Computed values

With r²SCAN, we obtain for BaSc₄O₆ (space group Cmcm) a formation energy of -3.37 eV per atom. With HSE, we obtain for Sc₃SbSe₆ (space group C2/m) a calculated least direct gap of 2.31 eV and a density of 4.70 g/cm³. Calculations on the (100) Y₃ZrO surface (space group Pm-3m) with r²SCAN yield a surface energy of 1.10 J/m². With r²SCAN, we obtain for Ir₆Sn₅Bi (space group P-62m) a density of 13.71 g/cm³, an energy above competing phases of 30 meV/atom, a cohesive energy of 5.30 eV/atom and a states at Fermi level of 0.37 per eV per atom.